Calculated properties

Calculations on benzene adsorbed on Ir(111), with a quarter layer of O in fcc hollows (2×2) (associative (non-dissociative) adsorption at 0.98 nm⁻²) with vdW-DF2 (remark: not checked against measurements; a bond of the surface opens) yield an adsorption energy (negative if bound) of 0.51 eV.
Calculations on thiophene adsorbed on bare cubic TaN(100), distorted (associative (non-dissociative) adsorption at 0.65 nm⁻²) with r²SCAN+rVV10 (remark: this method missed its lab check; the thin slab distorts; the surface is metastable, as it has a lower form) yield an adsorption energy (negative if bound) of -2.71 eV.
Calculations on BCl<sub>3</sub> adsorbed on OH/H<sub>2</sub>O-terminated GaN(0001), 3 OH and 1 H<sub>2</sub>O per 4 top Ga atoms (associative (non-dissociative) adsorption at 0.95 nm⁻²) with r²SCAN+rVV10 (remark: not checked against measurements; the slab has an unscreened polarization field; the surface is metastable, as it has a lower form; at best metastable, as a reacted form is lower in r2SCAN+rVV10; a bond of the surface opens) yield an adsorption energy (negative if bound) of -1.74 eV.
With HSE06-D3//r²SCAN+rVV10, we obtain for SiH(NMe2)3 adsorbed on dried amorphous SiO2, with strained, exposed Si and 1.4 free OH per nm² (associative (non-dissociative) adsorption at 0.69 nm⁻²) (remark: the same calculation in r2SCAN+rVV10 missed its lab check; one small patch, and a learned potential made the glass; the surface is metastable, as it has a lower form; at best metastable, as a reacted form is lower in r2SCAN+rVV10) an adsorption energy (negative if bound) of -1.75 eV.
Calculations on SiCl<sub>2</sub>(ads) on Ti<sub>5</sub>Si<sub>3</sub>(0001) with Si/Ti termination with r²SCAN+rVV10//rev-vdW-DF2 (remark: the same calculation in rev-vdW-DF2 missed its lab check; run without spin, with rev-vdW-DF2's change with spin added; the program warned about an electronic state; some starts fell apart, so it may be short-lived) yield an adsorption energy E<sub>ads</sub> (negative = bound) of -3.90 eV and a formation energy referenced to gas-phase HCl, SiH<sub>4</sub> and H<sub>2</sub> of -3.82 eV.
With rev-vdW-DF2, we obtain for SiHMe3 adsorbed on bare C54-TiSi2(001) (associative (non-dissociative) adsorption at 0.64 nm⁻²) (remark: not checked against measurements; the thin slab distorts; the surface is metastable, as it has a lower form; at best metastable, as a reacted form is lower in r2SCAN+rVV10) an adsorption energy (negative if bound) of -0.87 eV.
With optB88-vdW//rev-vdW-DF2, we obtain for CH3NCH2 adsorbed on Al/Rh-terminated RhAl(110) (remark: the same calculation in rev-vdW-DF2 missed its lab check) an adsorption energy E<sub>ads</sub> (negative = bound) of -1.32 eV and a formation energy referenced to gas-phase CH<sub>4</sub>, NH<sub>3</sub> and H<sub>2</sub> of 1.73 eV.
With RPBE-D3//r²SCAN+rVV10, we obtain for TiCl<sub>4</sub> on the hydroxylated (-111) facet of monoclinic-phase ZrO<sub>2</sub> bearing 4.5 bridging OH nm⁻² (associative (non-dissociative) adsorption at 0.75 nm⁻²) (remark: not checked against measurements; a bond of the surface opens) an adsorption energy (negative if bound) of -2.16 eV.